First-principles data

Within DFT (LDA), Ge₂Pb₂ScTa (No. 5) (remark: doubtful: it includes the strain energy of another functional's geometry) is found to have a formation energy referenced to the F222 phases of ScTaGe₄ and ScTaPb₄ of 88.81 meV/atom.

Within DFT-PBE, GePb₃ScTa (No. 5) (remark: doubtful: the cell and its end members may not have kept one structure) is found to have a formation energy referenced to the F222 phases of ScTaGe₄ and ScTaPb₄ of 76.91 meV/atom.